La3Ta2N5S2 (I4/mmm, #139) by r²SCAN → 5d orbital population per La atom (occupied states) 1.4, occupied La 5d band center relative to the valence band maximum -3.05 eV, 4f orbital population per La atom (occupied states) 0.2, occupied La 4f band center relative to the valence band maximum -1.82 eV, 5d orbital population per Ta atom (occupied states) 2.6, occupied Ta 5d band center relative to the valence band maximum -4.03 eV
CoNi2CuAl4 (R-3m, #166) by r²SCAN → 3p orbital population per Al atom (occupied states) 2.4, aluminum 3p band centre (filled states only, Fermi level at zero) -4.59 eV